Simulation summary

r2SCAN predicts that monoclinic Tl₂MoSe₄ (C2) has a density of 6.80 g/cm³, an energy above competing phases of 32 meV/atom and a cohesive energy of 3.35 eV/atom.

r2SCAN predicts that monoclinic Sc₂IrO₅ (C2/c) has a density of 6.74 g/cm³, an energy above competing phases of 127 meV/atom and a cohesive energy of 6.31 eV/atom.